DFT results

According to HSE06 hybrid DFT, YbV(AsO4)2 (C2/m) has a calculated least direct gap of 2.01 eV.
According to GW (G₀W₀@r²SCAN), HgZnS2 (Pmn21) has a calculated band gap of 1.53 eV.
According to r2SCAN meta-GGA, orthorhombic AgBiZnO4 (Imma, orthorhombic) has an energy of formation of -0.90 eV per atom.
According to r²SCAN+U, rhombohedral KCeO2 (R-3m, rhombohedral) has an elastic constant (C11) of 167 GPa, an elastic constant (C12) of 56.2 GPa, an elastic constant (C13) of 33.8 GPa, an elastic constant (C33) of 103 GPa, an elastic constant (C44) of 27.8 GPa and an elastic constant (C14) of 0.6 GPa.
At the r2SCAN meta-GGA level, tetragonal LaIrPF (P4/nmm, tetragonal) shows an interband ε2 (0.5 eV) of 19, an interband ε2 (0.75 eV) of 15, an interband ε2 (1 eV) of 15, an interband ε2 (1.25 eV) of 8.5, an interband ε2 (1.5 eV) of 6.4 and an interband ε2 (2 eV) of 12.
According to r²SCAN+U, monoclinic BaVMoO6 (C2, monoclinic) has an other spins edge below the valence band top of 1.64 eV and an other spins edge above the conduction band bottom of 0.39 eV.
At the HSE06 hybrid DFT level, monoclinic NaHgMnCl6 (C2/c, monoclinic) shows a calculated least direct gap of 2.06 eV and a calculated band gap with spin-orbit coupling of 1.99 eV.
According to r2SCAN meta-GGA, tetragonal Zn3MnSe4 (I-42m, tetragonal) has a bulk modulus of 62 GPa.
At the r2SCAN meta-GGA level, Y2Ir3GaSi4 (P-4m2) shows a colour CIELAB (L*) of 74, a colour CIELAB (a*) of 4, a colour CIELAB (b*) of 7 and a colour CIELAB (C*) of 8.
At the r2SCAN meta-GGA level, tetragonal Hf8AgZn3 (P4/mmm, tetragonal) shows a resistivity times mean free path along worst axis of 56.1 ×10⁻¹⁶ Ω m².
At the r2SCAN meta-GGA level, tetragonal Zr2Ni2IrPtAl2 (P-4m2, tetragonal) shows a net moment of 0.00 μB per atom.
According to r2SCAN meta-GGA, Sr2Au4In3 (Cmce) has a nearest neighbours (Au–In) of 2.74 Å and a nearest neighbours (Sr–Au) of 3.32 Å.
According to r²SCAN+rVV10, trigonal CsAgAl2Cl8 (P-3, trigonal) has an energy above hull of 0.0 meV/atom, a cohesive energy of 3.64 eV/atom and a density of 2.97 g/cm³.
According to r2SCAN meta-GGA, rhombohedral Sc4Rh2Ag (R-3m, rhombohedral) has a plasma frequency of 3.92 eV, a rms Fermi velocity of 4.37 ×10⁵ m/s, a resistivity times mean free path of 14.6 ×10⁻¹⁶ Ω m², a lowest plasma frequency of 3.82 eV, a highest plasma frequency of 3.97 eV and a resistivity times mean free path along best axis of 14.3 ×10⁻¹⁶ Ω m².
According to r2SCAN meta-GGA, rhombohedral Y6PtO12 (R-3, rhombohedral) has a states at the Fermi level per eV per atom of its element (Y 4d) of 0.025, a states at the Fermi level per eV per atom of its element (Pt 5d) of 1.23 and a states at the Fermi level per eV per atom of its element (O 2p) of 0.21.
At the r2SCAN meta-GGA level, La2MnGe4 (Amm2) shows a mean Bader charge (La) of 1.50 e, a mean Bader charge (Mn) of 0.33 e and a mean Bader charge (Ge) of -0.83 e.
At the r²SCAN+rVV10 shifted to the HSE06 gap level, triclinic C19H24N4O2 (P1, triclinic) shows a refractive index at long wavelengths of 1.71, an electronic permittivity of 2.91, a refractive index at 589 nm of 1.74, a birefringence at long wavelengths of 0.225, a birefringence at 589 nm of 0.249 and a Abbe number of 31.
At the r2SCAN meta-GGA level, monoclinic Li2MgPdO4 (P2/m, monoclinic) shows a distance to the next valence band of 0.15 eV.
According to r2SCAN meta-GGA, orthorhombic Ba4GaO (Pmn21, orthorhombic) has a density of 4.34 g/cm³.
According to r2SCAN meta-GGA, orthorhombic Mg8PdPt2 (Immm, orthorhombic) has an interband ε2 (0.5 eV) of 100, an interband ε2 (0.75 eV) of 61, an interband ε2 (1 eV) of 38, an interband ε2 (1.25 eV) of 22, an interband ε2 (1.5 eV) of 16 and an interband ε2 (2 eV) of 7.4.
At the r2SCAN meta-GGA level, monoclinic Ti4Ni3Zn2 (C2/m, monoclinic) shows an energy of formation of -0.28 eV per atom.
At the r2SCAN meta-GGA level, monoclinic Na2CdPdF6 (P21/c, monoclinic) shows an electron mass (along b) of 2.7 m_e.
At the r2SCAN meta-GGA level, Hf4AuIn (P4/mmm) shows a mean interband ε2 from 800 to 2500 nm of 31.
According to r2SCAN meta-GGA, tetragonal Y2TiAlN (P4/mmm, tetragonal) has an electrons per atom (filled shells, Y 4d) of 2.0, a band centre from the Fermi level (filled shells, Y 4d) of -2.18 eV, an electrons per atom (filled shells, Ti 3d) of 2.6, a band centre from the Fermi level (filled shells, Ti 3d) of -1.70 eV, an electrons per atom (filled shells, Al 3p) of 2.5 and a band centre from the Fermi level (filled shells, Al 3p) of -1.70 eV.